DFT results

Within r²SCAN, Li2InNiF8 (space group Cmmm) (at a pressure of 9 GPa) is found to have a volume of 10 Å³ per atom.
Al5As4Sb (space group I-4) (+1.5% strain applied along the [001] axis) was studied in r²SCAN, where its volume equals 24 Å³ per atom.